Simulation summary

## gas-phase dissociative ionization e⁻ + MoO2(OMe)2 → MoO2(OMe)⁺ + OCH3 + 2 e⁻
B2GP-PLYP-D3(BJ)//ωB97X-D3(BJ) results
remark: not checked against measurements
thermochemical threshold energy at 0 K: 12.59 eV

## the gas-phase ion-pair formation e⁻ + Mo(NtBu)2H → Mo(NtBu)2⁺ + H⁻ + e⁻
r2SCAN-D4//ωB97X-D3(BJ) results
remark: not checked against measurements
thermochemical threshold energy at 0 K: 8.53 eV

## electron-impact ion-pair formation from gas-phase Fe(CO)₂(NO)₂ producing Fe(CO)(NO)₂⁻ and CO⁺
B2GP-PLYP-D3(BJ)//ωB97X-D3(BJ) results
remark: not checked against measurements
thermochemical threshold energy at 0 K: 13.79 eV

## gas-phase dissociative ionization e⁻ + SiMe3F → SiMe2F + CH3⁺ + 2 e⁻
r2SCAN-D4//ωB97X-D3(BJ) results
remark: not checked against measurements
thermochemical threshold energy at 0 K: 13.89 eV